1. SnZnTe2 [R3m, rhombohedral], 2D form, 1L nanosheet: DFT-LDA (remark: doubtful) ionization potential 5.1 eV
2. BiSb5Se6Te3, sheet: HSE calculated band gap 1.2 eV
3. ordered Si0.5Ge0.5 [R3m, rhombohedral]: GGA-PBEsol calculated max. energy gap near E_F 0.360 eV, calculated gap between the highest occupied and lowest unoccupied levels 0.360 eV [observed: Si0.5Ge0.5 (alloy, amorphous): optical gap = 1.45 eV (film, hydrogenated a-Si,Ge:H, about 50 at.% Ge, glow discharge, Tauc plot)]
4. MoAlB MAB phase, (001) surface, 6.2 Å thick film: DFT-LDA work function φ 4.6 eV
5. CrSi2 [I4/mmm, tetragonal], neutral missing Cr atom (VCr), supercell size: 27 atoms: GGA-PBE average outward relaxation of the first-neighbor shell around the defect -0.015 Å, greatest distance moved by any host atom 0.032 Å
6. AlBNP [P3m1, trigonal], (11-20) surface, 9.5 Å thick film: HSE06@PBE conduction band minimum below the vacuum level 3.1 eV
7. Zr2CN [P4/mmm]: GGA-PBEsol a-axis length 3.261 Å, c-axis lattice parameter 4.609 Å, crystal density 7.061 g cm⁻³, mean NN distance 2.304 Å, shortest interatomic contact 2.304 Å
8. MgZn2O3 [Cm]: PBE+D3 atomic volume 12 Å³ per atom
9. Al4HfZrC5 [Cm, monoclinic], Si atom occupying a C lattice site (SiC) (site 5 of 5), 1 out of 15: GGA-PBE energy of substitution 1.6 eV
10. WAlN2 [P3m1, trigonal], (11-20) surface, 9.0 Å thick film: vdW-DF-C09 work function φ 3.7 eV
11. Bi2Se [I41/amd], Te substituting for Se, 1 in 8: GGA-PBEsol a-axis length 8.171 Å, c-axis lattice parameter 5.684 Å, average distance from the impurity site to the 4 nearest atoms 3.099 Å, volumetric strain based on volume per atom 1.131 %
12. NaMgP [Cmc21, orthorhombic]: MACE-MPA-0 (machine-learned potential) atomic volume 25 Å³ per atom